* rhombohedral HgSiF6 [R-3]: DFT (r2SCAN) shear modulus μ 15 GPa, modulus of elasticity in tension 39 GPa